A (100) slab of monoclinic Pb1 Se5 Sn4 in C2/m (6.1 Å film) was studied in r2SCAN meta-GGA (remark: doubtful: the cells may differ in a second way, such as a distortion that only some of them made, so their differences needn't come from the stated change), where its mean nearest-neighbour distance equals 2.735 Å, its extent of the slab's atomic coordinates along the surface normal equals 4.946 Å and its minimum atomic pair distance r_min equals 2.584 Å.
Within r2SCAN meta-GGA, the (010) surface of Sc2Mn2Ga2C in C2/m (8.2 Å film) (remark: doubtful) is found to have a mean nearest-neighbour distance of 2.161 Å, an extent of the slab's atomic coordinates along the surface normal of 7.289 Å and a minimum atomic pair distance r_min of 1.852 Å.
Within HSE06 hybrid DFT, the (10-10) surface of Ba2SrS3 in P-3m1 (3.8 Å film) is found to have a mean nearest-neighbour distance of 2.822 Å, an extent of the slab's atomic coordinates along the surface normal of 3.010 Å and a minimum atomic pair distance r_min of 2.747 Å.
A (010) slab of monoclinic Hg1 S2 Te3 Zn4 in Cm (8.3 Å film) was studied in HSE06 hybrid DFT, where its mean nearest-neighbour distance equals 2.427 Å, its extent of the slab's atomic coordinates along the surface normal equals 7.274 Å and its minimum atomic pair distance r_min equals 2.281 Å.
Within r2SCAN meta-GGA, the (100) surface of TiPdNiAu in I-4m2 (5.8 Å film) is found to have a mean nearest-neighbour distance of 2.601 Å, an extent of the slab's atomic coordinates along the surface normal of 4.066 Å and a minimum atomic pair distance r_min of 2.502 Å.
A 2D sheet of monoclinic Se6 Sn2 Ta1 in C2/m (2 layers) was studied in r2SCAN+D3(BJ), where its mean nearest-neighbour distance equals 2.629 Å, its thickness d from the bottommost to the topmost atom equals 9.575 Å and its average spacing between adjacent layers equals 6.263 Å.
Within r2SCAN meta-GGA, the (11-20) surface of Sc2SbS in R-3m (9.5 Å film) is found to have a mean nearest-neighbour distance of 2.633 Å, an extent of the slab's atomic coordinates along the surface normal of 8.452 Å and a minimum atomic pair distance r_min of 2.516 Å.
Within DFT (PBEsol), a (101) slab of tetragonal Al4 Fe5 W1 in P4/mmm (11.3 Å film) is found to have a mean nearest-neighbour distance of 2.427 Å, an extent of the slab's atomic coordinates along the surface normal of 10.67 Å and a minimum atomic pair distance r_min of 2.381 Å.